Simulation summary

## amorphous In-Ga oxide (In:Ga = 1:2), O atom (bonded to 2 In and 2 Ga; 3.02 Å from the defect) at an O vacancy holding one H (charge +1; as H on metal; the missing O was bonded to 4 Ga; nearest metals Ga at 1.8 Å, Ga at 2.0 Å, Ga at 2.2 Å, Ga at 2.2 Å and Ga at 3.3 Å)
r2SCAN meta-GGA results
remark: not checked against measurements; a learned potential made the glass; without the cell's charged background, about 0.2 eV higher per unit of positive charge; with the core hole its sign may differ
initial-state ΔBE(O 1s) vs. the O mean in the defect-free film: -0.04 eV
change in the atom's initial-state O 1s binding energy on introducing the defect: 0.08 eV

## amorphous InGaZnO4, O atom (bonded to 2 Ga and 1 Zn; 3.40 Å from the defect) at an O vacancy holding one H (charge -1; as H on metal; the missing O was bonded to 2 In, 1 Ga and 1 Zn; nearest metals Zn at 1.6 Å, Ga at 2.2 Å, In at 2.4 Å, Ga at 3.1 Å and In at 3.3 Å)
r2SCAN meta-GGA results
remark: not checked against measurements; a learned potential made the glass; metals trap two of the electrons, and in HSE06 such forms are almost never as stable as charge +1; without the cell's charged background, about 0.2 eV higher per unit of positive charge; with the core hole its sign may differ
initial-state ΔBE(O 1s) vs. the O mean in the defect-free film: 0.66 eV
change in the atom's initial-state O 1s binding energy on introducing the defect: 0.07 eV

## amorphous In-Ga-Zn oxide (In:Ga:Zn = 2:1:1), O atom (bonded to 1 In, 1 Ga and 1 Zn; 2.45 Å from the defect) at interstitial H (charge +1; as a hydroxyl; nearest metals Zn at 2.6 Å, In at 2.6 Å, In at 2.6 Å, Zn at 3.0 Å and Ga at 3.0 Å)
r2SCAN meta-GGA results
remark: not checked against measurements; a learned potential made the glass; without the cell's charged background, about 0.2 eV higher per unit of positive charge; with the core hole its sign may differ
initial-state ΔBE(O 1s) vs. the O mean in the defect-free film: 0.37 eV
change in the atom's initial-state O 1s binding energy on introducing the defect: 0.18 eV

## a-In-Ga-O (cation ratio In:Ga = 1:1), O atom (bonded to 1 In and 2 Ga; to 2 In and 2 Ga without the defect; 2.96 Å from the defect) at an O vacancy holding one H (charge +1; as H on metal; the missing O was bonded to 1 In and 2 Ga; nearest metals Ga at 1.8 Å, Ga at 2.2 Å, In at 2.5 Å, Ga at 2.8 Å and In at 3.6 Å)
r2SCAN meta-GGA results
remark: not checked against measurements; a learned potential made the glass; without the cell's charged background, about 0.2 eV higher per unit of positive charge; with the core hole its sign may differ
initial-state ΔBE(O 1s) vs. the O mean in the defect-free film: 0.03 eV
change in the atom's initial-state O 1s binding energy on introducing the defect: 0.10 eV

## amorphous indium gallium zinc oxide with an atomic ratio of In:Ga:Zn = 1:2:1, O atom (bonded to 1 In, 1 Ga and 1 Zn; to 1 In, 1 Ga and 2 Zn without the defect; 2.80 Å from the defect) at interstitial H (charge -1; as H on metal; nearest metals Zn at 1.6 Å, In at 1.9 Å, Ga at 2.8 Å, In at 2.9 Å and In at 2.9 Å)
r2SCAN meta-GGA results
remark: not checked against measurements; a learned potential made the glass; usually not the lowest form at this charge; without the cell's charged background, about 0.2 eV higher per unit of positive charge; with the core hole its sign may differ
initial-state ΔBE(O 1s) vs. the O mean in the defect-free film: -0.17 eV
change in the atom's initial-state O 1s binding energy on introducing the defect: -0.38 eV

## amorphous In-Ga-Zn oxide (In:Ga:Zn = 1:3:6), O atom (bonded to 1 Ga and 2 Zn; 3.14 Å from the defect) at an O vacancy (charge +2; the missing O was bonded to 1 Ga and 3 Zn; nearest metals Ga at 2.1 Å, Zn at 2.4 Å, Zn at 2.4 Å, Zn at 2.6 Å and Zn at 2.9 Å)
r2SCAN meta-GGA results
remark: not checked against measurements; a learned potential made the glass; includes a lasting rearrangement of the glass; without the cell's charged background, about 0.2 eV higher per unit of positive charge; with the core hole its sign may differ
initial-state ΔBE(O 1s) vs. the O mean in the defect-free film: -0.28 eV
change in the atom's initial-state O 1s binding energy on introducing the defect: 0.04 eV

## amorphous indium gallium zinc oxide with an atomic ratio of In:Ga:Zn = 10:1:1, O atom (bonded to 3 In and 1 Zn; 2.90 Å from the defect) at interstitial H (charge +1; as a hydroxyl; nearest metals Zn at 2.2 Å, In at 2.6 Å, In at 2.7 Å, In at 2.8 Å and In at 2.9 Å)
r2SCAN meta-GGA results
remark: not checked against measurements; a learned potential made the glass; without the cell's charged background, about 0.2 eV higher per unit of positive charge; with the core hole its sign may differ
initial-state ΔBE(O 1s) vs. the O mean in the defect-free film: -0.19 eV
change in the atom's initial-state O 1s binding energy on introducing the defect: 0.20 eV

## a-Ga-Zn-O (cation ratio Ga:Zn = 1:2), O atom (bonded to 1 Ga and 3 Zn; 3.92 Å from the defect) at interstitial H (charge -1; as H on metal; nearest metals Zn at 1.7 Å, Zn at 1.7 Å, Zn at 2.8 Å, Ga at 2.8 Å and Zn at 3.1 Å)
r2SCAN meta-GGA results
remark: not checked against measurements; a learned potential made the glass; usually not the lowest form at this charge; without the cell's charged background, about 0.2 eV higher per unit of positive charge; with the core hole its sign may differ
initial-state ΔBE(O 1s) vs. the O mean in the defect-free film: -0.40 eV
change in the atom's initial-state O 1s binding energy on introducing the defect: -0.08 eV

## a-In-Zn-O (cation ratio In:Zn = 1:5), O atom (bonded to 1 In and 3 Zn; 3.15 Å from the defect) at interstitial H (charge +1; as a hydroxyl; nearest metals Zn at 2.5 Å, Zn at 2.5 Å, Zn at 2.6 Å, Zn at 2.7 Å and Zn at 2.8 Å)
r2SCAN meta-GGA results
remark: not checked against measurements; a learned potential made the glass; includes a lasting rearrangement of the glass; without the cell's charged background, about 0.2 eV higher per unit of positive charge; with the core hole its sign may differ
initial-state ΔBE(O 1s) vs. the O mean in the defect-free film: 0.14 eV
change in the atom's initial-state O 1s binding energy on introducing the defect: 0.13 eV

## amorphous indium gallium zinc oxide with an atomic ratio of In:Ga:Zn = 4:1:1, O atom (bonded to 1 In, 1 Ga and 1 Zn; 3.72 Å from the defect) at an O vacancy (charge +2; the missing O was bonded to 1 In, 1 Ga and 2 Zn; nearest metals In at 2.3 Å, Zn at 2.4 Å, Zn at 2.5 Å, Ga at 3.1 Å and Zn at 3.2 Å)
r2SCAN meta-GGA results
remark: not checked against measurements; a learned potential made the glass; includes a lasting rearrangement of the glass; without the cell's charged background, about 0.2 eV higher per unit of positive charge; with the core hole its sign may differ
initial-state ΔBE(O 1s) vs. the O mean in the defect-free film: -0.06 eV
change in the atom's initial-state O 1s binding energy on introducing the defect: 0.01 eV

## amorphous In-Ga-Zn oxide (In:Ga:Zn = 1:1:2), O atom (bonded to 1 In, 1 Ga and 1 Zn; 2.66 Å from the defect) at interstitial H (charge -1; as H on metal; nearest metals Zn at 1.7 Å, Zn at 1.7 Å, Ga at 2.5 Å, Zn at 3.0 Å and Ga at 3.2 Å)
r2SCAN meta-GGA results
remark: not checked against measurements; a learned potential made the glass; usually not the lowest form at this charge; without the cell's charged background, about 0.2 eV higher per unit of positive charge; with the core hole its sign may differ
initial-state ΔBE(O 1s) vs. the O mean in the defect-free film: -0.28 eV
change in the atom's initial-state O 1s binding energy on introducing the defect: -0.38 eV

## a-In-Zn-O (cation ratio In:Zn = 1:1), O atom (bonded to 2 In and 2 Zn; 3.79 Å from the defect) at interstitial H (charge -1; as H on metal; nearest metals Zn at 1.7 Å, Zn at 1.8 Å, In at 2.8 Å, Zn at 2.9 Å and Zn at 3.1 Å)
r2SCAN meta-GGA results
remark: not checked against measurements; a learned potential made the glass; usually not the lowest form at this charge; without the cell's charged background, about 0.2 eV higher per unit of positive charge; with the core hole its sign may differ
initial-state ΔBE(O 1s) vs. the O mean in the defect-free film: -0.06 eV
change in the atom's initial-state O 1s binding energy on introducing the defect: -0.01 eV

## amorphous In2O3, O atom (bonded to 4 In; 3.30 Å from the defect) at an O vacancy holding one H (charge -1; as H on metal; the missing O was bonded to 3 In; nearest metals In at 1.8 Å, In at 1.9 Å, In at 2.2 Å, In at 3.5 Å and In at 3.5 Å)
r2SCAN meta-GGA results
remark: not checked against measurements; a learned potential made the glass; it may ionize in a larger cell; metals trap two of the electrons, and in HSE06 such forms are almost never as stable as charge +1; without the cell's charged background, about 0.2 eV higher per unit of positive charge; with the core hole its sign may differ
initial-state ΔBE(O 1s) vs. the O mean in the defect-free film: 0.30 eV
change in the atom's initial-state O 1s binding energy on introducing the defect: -0.15 eV

## amorphous Ga-Zn oxide (Ga:Zn = 5:1), O atom (bonded to 3 Ga; to 4 Ga without the defect; 2.05 Å from the defect) at an O vacancy (charge +2; the missing O was bonded to 3 Ga; nearest metals Ga at 2.3 Å, Ga at 2.3 Å, Ga at 2.6 Å, Ga at 2.8 Å and Ga at 3.5 Å)
r2SCAN meta-GGA results
remark: not checked against measurements; a learned potential made the glass; without the cell's charged background, about 0.2 eV higher per unit of positive charge; with the core hole its sign may differ
initial-state ΔBE(O 1s) vs. the O mean in the defect-free film: 0.21 eV
change in the atom's initial-state O 1s binding energy on introducing the defect: -0.06 eV

## a-Ga-Zn-O (cation ratio Ga:Zn = 1:5), O atom (bonded to 4 Zn; 2.60 Å from the defect) at interstitial H (charge -1; as H on metal; nearest metals Ga at 1.6 Å, Zn at 2.0 Å, Zn at 2.8 Å, Zn at 2.9 Å and Zn at 3.1 Å)
r2SCAN meta-GGA results
remark: not checked against measurements; a learned potential made the glass; usually not the lowest form at this charge; includes a lasting rearrangement of the glass; without the cell's charged background, about 0.2 eV higher per unit of positive charge; with the core hole its sign may differ
initial-state ΔBE(O 1s) vs. the O mean in the defect-free film: -0.19 eV
change in the atom's initial-state O 1s binding energy on introducing the defect: -0.05 eV

## amorphous indium gallium zinc oxide with an atomic ratio of In:Ga:Zn = 3:1:2, O atom (bonded to 2 In, 1 Ga and 1 Zn; 3.84 Å from the defect) at an O vacancy (charge +2; the missing O was bonded to 3 In and 1 Ga; nearest metals Ga at 2.2 Å, In at 2.3 Å, In at 2.4 Å, In at 2.5 Å and Zn at 3.2 Å)
r2SCAN meta-GGA results
remark: not checked against measurements; a learned potential made the glass; without the cell's charged background, about 0.2 eV higher per unit of positive charge; with the core hole its sign may differ
initial-state ΔBE(O 1s) vs. the O mean in the defect-free film: 0.34 eV
change in the atom's initial-state O 1s binding energy on introducing the defect: 0.56 eV

## amorphous In-Ga-Zn oxide (In:Ga:Zn = 5:1:6), O atom (bonded to 2 In and 2 Zn; 3.77 Å from the defect) at interstitial H (charge -1; as a hydroxyl; nearest metals Zn at 2.3 Å, Zn at 2.3 Å, Zn at 2.5 Å, In at 2.6 Å and Ga at 2.7 Å)
r2SCAN meta-GGA results
remark: not checked against measurements; a learned potential made the glass; it may ionize in a larger cell; metals trap two of the electrons, and in HSE06 such forms are almost never as stable as charge +1; includes a lasting rearrangement of the glass; without the cell's charged background, about 0.2 eV higher per unit of positive charge; with the core hole its sign may differ
initial-state ΔBE(O 1s) vs. the O mean in the defect-free film: -0.01 eV
change in the atom's initial-state O 1s binding energy on introducing the defect: 0.08 eV

## amorphous In-Ga-Zn oxide (In:Ga:Zn = 1:3:2), O atom (bonded to 1 In, 2 Ga and 1 Zn; 2.75 Å from the defect) at an O vacancy holding two H (charge +2; as one H on metal and a hydroxyl; the missing O was bonded to 1 In, 1 Ga and 2 Zn; nearest metals Ga at 1.7 Å, Zn at 2.1 Å, Zn at 2.3 Å, In at 2.8 Å and Ga at 3.5 Å)
r2SCAN meta-GGA results
remark: not checked against measurements; a learned potential made the glass; without the cell's charged background, about 0.2 eV higher per unit of positive charge; with the core hole its sign may differ
initial-state ΔBE(O 1s) vs. the O mean in the defect-free film: 0.17 eV
change in the atom's initial-state O 1s binding energy on introducing the defect: 0.45 eV

## amorphous indium gallium zinc oxide with an atomic ratio of In:Ga:Zn = 5:1:3, O atom (bonded to 3 In; 2.97 Å from the defect) at an O vacancy (charge 0; the missing O was bonded to 2 In and 2 Zn; nearest metals Zn at 1.7 Å, Zn at 1.8 Å, In at 2.4 Å, In at 2.7 Å and Zn at 2.7 Å)
r2SCAN meta-GGA results
remark: not checked against measurements; a learned potential made the glass; with the core hole its sign may differ
initial-state ΔBE(O 1s) vs. the O mean in the defect-free film: -0.18 eV
change in the atom's initial-state O 1s binding energy on introducing the defect: 0.24 eV

## a-Ga-Zn-O (cation ratio Ga:Zn = 1:1), O atom (bonded to 3 Zn; 3.12 Å from the defect) at interstitial H (charge -1; as a hydroxyl; nearest metals Zn at 2.5 Å, Ga at 2.6 Å, Zn at 2.6 Å, Zn at 2.6 Å and Zn at 2.6 Å)
r2SCAN meta-GGA results
remark: not checked against measurements; a learned potential made the glass; it may ionize in a larger cell; metals trap two of the electrons, and in HSE06 such forms are almost never as stable as charge +1; includes a lasting rearrangement of the glass; without the cell's charged background, about 0.2 eV higher per unit of positive charge; with the core hole its sign may differ
initial-state ΔBE(O 1s) vs. the O mean in the defect-free film: -0.76 eV
change in the atom's initial-state O 1s binding energy on introducing the defect: -0.14 eV

## amorphous indium gallium zinc oxide with an atomic ratio of In:Ga:Zn = 2:1:2, O atom (bonded to 1 Ga and 3 Zn; 3.09 Å from the defect) at an O vacancy holding one H (charge -1; as H on metal; the missing O was bonded to 2 In and 2 Zn; nearest metals Zn at 2.0 Å, In at 2.1 Å, In at 2.3 Å, Zn at 2.4 Å and Ga at 2.7 Å)
r2SCAN meta-GGA results
remark: not checked against measurements; a learned potential made the glass; it may ionize in a larger cell; metals trap two of the electrons, and in HSE06 such forms are almost never as stable as charge +1; without the cell's charged background, about 0.2 eV higher per unit of positive charge; with the core hole its sign may differ
initial-state ΔBE(O 1s) vs. the O mean in the defect-free film: -0.24 eV
change in the atom's initial-state O 1s binding energy on introducing the defect: -0.09 eV

## amorphous indium gallium zinc oxide with an atomic ratio of In:Ga:Zn = 4:2:3, O atom (bonded to 1 In and 2 Zn; 3.35 Å from the defect) at an O vacancy holding one H (charge +1; as H on metal; the missing O was bonded to 3 In; nearest metals In at 2.1 Å, In at 2.2 Å, In at 2.4 Å, In at 3.1 Å and In at 3.2 Å)
r2SCAN meta-GGA results
remark: not checked against measurements; a learned potential made the glass; without the cell's charged background, about 0.2 eV higher per unit of positive charge; with the core hole its sign may differ
initial-state ΔBE(O 1s) vs. the O mean in the defect-free film: -0.27 eV
change in the atom's initial-state O 1s binding energy on introducing the defect: 0.26 eV

## amorphous indium gallium zinc oxide with an atomic ratio of In:Ga:Zn = 2:2:1, O atom (bonded to 1 In and 2 Zn; 3.67 Å from the defect) at interstitial H (charge +1; as a hydroxyl; nearest metals Ga at 2.4 Å, Ga at 2.4 Å, In at 2.9 Å, In at 3.1 Å and Ga at 3.1 Å)
r2SCAN meta-GGA results
remark: not checked against measurements; a learned potential made the glass; without the cell's charged background, about 0.2 eV higher per unit of positive charge; with the core hole its sign may differ
initial-state ΔBE(O 1s) vs. the O mean in the defect-free film: -0.37 eV
change in the atom's initial-state O 1s binding energy on introducing the defect: 0.35 eV

## a-In-Ga-O (cation ratio In:Ga = 3:1), O atom (bonded to 4 In; 2.64 Å from the defect) at an O vacancy holding one H (charge +1; as H on metal; the missing O was bonded to 3 In and 1 Ga; nearest metals In at 2.0 Å, In at 2.2 Å, In at 2.3 Å, Ga at 2.9 Å and In at 3.7 Å)
r2SCAN meta-GGA results
remark: not checked against measurements; a learned potential made the glass; without the cell's charged background, about 0.2 eV higher per unit of positive charge; with the core hole its sign may differ
initial-state ΔBE(O 1s) vs. the O mean in the defect-free film: 0.28 eV
change in the atom's initial-state O 1s binding energy on introducing the defect: 0.24 eV

## amorphous indium gallium zinc oxide with an atomic ratio of In:Ga:Zn = 2:1:3, O atom (of a hydroxyl; neighbours Zn at 2.00 Å (which has 4 O), In at 2.14 Å (5 O), In at 2.15 Å (5 O); H at 0.980 Å; 0.98 Å from the defect) at an O vacancy holding two H (charge +2; as one H on metal and a hydroxyl; the missing O was bonded to 1 In and 3 Zn; nearest metals Zn at 1.7 Å, Zn at 2.2 Å, Zn at 2.2 Å, In at 2.5 Å and Zn at 3.0 Å)
r2SCAN meta-GGA results
remark: not checked against measurements; a learned potential made the glass; without the cell's charged background, about 0.2 eV higher per unit of positive charge; with the core hole its sign may differ
initial-state ΔBE(O 1s) vs. the O mean in the defect-free film: 1.28 eV
change in the atom's initial-state O 1s binding energy on introducing the defect: 1.61 eV